Formula & Case & Theory & Remark & Isotropic hyperfine interaction with the ²⁹Si nucleus [MHz] & Anisotropic ²⁹Si hyperfine constant b (A∥ = a + 2b) [MHz] \\
\hline
diamond cubic Si & pair made of a substitutional Pt impurity and an O interstitial defect, charge +1, spin 1/2, about Cs symmetry, nucleus: Si with 1 Pt at 2.33 Å and 3 Si at 2.35 to 2.37 Å, 2.33 Å from the atom with the most spin & r²SCAN on HSE06 geometries & probably depends on the cell's size; the isotropic part lacks core polarization & -25.3 & -13.4 \\